Computed values

According to GGA-PBEsol, GaInSc2O6 (space group P-6m2, hexagonal) has a computed smallest direct gap of 2.571 eV.